Formula	Space group	Theory	Reuss bulk modulus at 300 K by r2SCAN [GPa]
HfZr2N4	Fd-3m, No. 227	r²SCAN, Reuss's bound at 300 K	214.9
MgNiAl2	Cmcm, No. 63	r²SCAN, Reuss's bound at 300 K	88.2
Mn2NiBe	P4/nmm	r²SCAN, Reuss's bound at 300 K	94.4
V2CrGa	F-43m, No. 216	r²SCAN, Reuss's bound at 300 K	109.7